Computed values

formula, method, valence offset (film less substrate) [eV], conduction offset (film less substrate) [eV]
P4/nmm BaHfN2(001) on F-43m InSb(100), r2SCAN+rVV10 with HSE06 band edges, -0.854, 1.20
C2/c Nb2O5(100) on P63/mmc MoSe2(0001), r2SCAN+rVV10 with HSE06 band edges, -2.91, -0.200
monoclinic MgWO4(010) deposited on tetragonal CuInS2(101), r2SCAN+rVV10 with HSE06 band edges, -2.32, 1.31
cubic MgAl2O4(110) deposited on tetragonal HgCdTe2(100) [zincblende (110)], r2SCAN+rVV10 with HSE06 band edges, -3.01, 3.83
P63/mmc WSe2(0001) on P4/nmm SrHBr(001), r2SCAN+rVV10 with HSE06 band edges, 1.72, -1.64
I41/amd HfSiO4(110) on Pnma Ca2Si(100), r2SCAN+rVV10 with HSE06 band edges, -5.72, 0.896
hexagonal GaS(0001) deposited on orthorhombic Zn2SnO4(101) [spinel (111)], r2SCAN+rVV10 with HSE06 band edges, -0.539, -1.08
rhombohedral TlBiTe2(0001) deposited on hexagonal MoTe2(0001), r2SCAN+rVV10 with HSE06 band edges, 0.679, -0.333
PbFCl-type CaHBr(001) deposited on GaSe(0001) [P63/mmc], r2SCAN+rVV10 with HSE06 band edges, -1.98, 1.38
stannite Cu2CdSnTe4(101) deposited on tetragonal ZrO2(101), r2SCAN+rVV10 with HSE06 band edges, 4.00, -1.18
antifluorite Li2O(111) deposited on hexagonal BaNiO3(10-10), r2SCAN+rVV10 with HSE06 band edges, 1.05, 4.52
tetragonal ZrO2(001) deposited on pyrite-type RuSe2(100), r2SCAN+rVV10 with HSE06 band edges, -2.33, 2.14
cubic ZrO2(110) deposited on cubic Lu2O3(110), r2SCAN+rVV10 with HSE06 band edges, 0.284, -0.437
Pnma BaI2(001) on P42/mnm TiO2(101), r2SCAN+rVV10 with HSE06 band edges, 1.15, 1.67
triclinic Nb2Se9(010) deposited on cubic AlAs(110), r2SCAN+rVV10 with HSE06 band edges, 0.0755, -0.416
I4mm BaSrTi2O6(100) [perovskite (110)] on P-4m2 CdZnTe2(100) [zincblende (110)], r2SCAN+rVV10 with HSE06 band edges, -2.67, -0.892